Simulation summary

HSE06+SOC predicts that Cu2MgSnSe4 in I-4 has an intrinsic Seebeck coefficient along the a axis at 600 K of -548 μV K⁻¹, an intrinsic Seebeck coefficient along the a axis at 900 K of -355 μV K⁻¹, a thermoelectric power of the undoped crystal parallel to the c axis at 600 K of -503 μV K⁻¹ and a thermoelectric power of the undoped crystal parallel to the c axis at 900 K of -291 μV K⁻¹.
DFT (r2SCAN) gives scheelite-type CaCrO4 (temperature: 600 K) a phonon frequency below which 50% of the heat is carried of 94 cm-1 and a phonon frequency below which 90% of the heat is carried of 414 cm-1.
DFT (r2SCAN) gives CaAgCu2F8 in I-4 (remark: has imaginary modes) a maximum imaginary frequency in the phonon spectrum (given as negative) of -73 cm-1.
PBEsol+SOC predicts that Pt5InSi in P4/mmm has a λ of 0.30, a relative contribution of the three lowest phonon branches to λ of 31 %, a superconducting transition temperature of 0.00 K, an anisotropic superconducting transition temperature of 0.00 K, a renormalized Sommerfeld coefficient γ0(1 + λep) of 11 mJ/(K² mol of formula units) and a density of states at the Fermi level for both spins of 0.51 per eV per atom.
r2SCAN and r2SCAN+rVV10 predicts that Ba2Cu2HfSe5 in C2/m has a highest LO frequency of the IR-active modes of 219 cm-1.
r2SCAN and r2SCAN+rVV10 predicts that W3MoSe2S6 in P-6m2 has a static dielectric constant of 11.4.
r2SCAN+rVV10 predicts that SrAl2Te2Se2 in Cccm has a r.m.s. amplitude of vibration of strontium parallel to the a axis at 298 K of 0.162 Å, a b-axis RMS displacement of Sr at 298 K of 0.153 Å, a u_rms,∥c(Sr, 298 K) of 0.113 Å, a r.m.s. amplitude of vibration of aluminum parallel to the a axis at 298 K of 0.093 Å, a b-axis RMS displacement of Al at 298 K of 0.120 Å and a u_rms,∥c(Al, 298 K) of 0.122 Å.
hybrid DFT (HSE06) gives Ag3Ga3SiSe8 in P-4 an electronic part of the relative permittivity (εel) of 6.57, a refraction index of 2.56, an optical anisotropy Δn of 0.037, an optical reflectivity at photon energies below Eg of 0.192 and a clamped-ion polarisability of 57.5 Å³ per formula unit.
r2SCAN and HSE06 predicts that CuZnF5 in P21/c has a highest LO frequency of the IR-active modes of 642 cm-1.
r2SCAN+SOC gives CuMg14AlO16 in P4/mmm (remark: The undoped crystal's own electrons and holes change the coefficient by 10 μV/K or more up to 10¹⁹ per cm³ at 900 K, and the second set's often at heavier doping and lower temperature too. Those values, of which some even have their sign reversed, hang on the gap, and on giving electrons and holes the same relaxation time. r2SCAN usually makes a gap too narrow. HSE06 gives these bands a gap of 2.36 eV) an intrinsic S at T = 600 K (DOS scattering model) of -790 μV K⁻¹ and an intrinsic S at T = 900 K (DOS scattering model) of -534 μV K⁻¹.
DFT (r2SCAN) gives Ba3WO5Cl2 in Cmcm a frequency of the strongest IR mode of 564 cm-1, an IR intensity of the most intense mode of 1219 km/mol, a total infrared intensity of 6371 km/mol and a highest LO frequency of the IR-active modes of 943 cm-1.
r2SCAN+rVV10 gives La2Se3 in Pnma (temperature: 600 K) a 100 × F_cubic/F_harmonic at classical thermal displacements of 23, a percent of heat-carrying phonon scattering due to four-phonon processes of 12 and a percent of lattice heat conduction due to interband phonon tunneling of 20.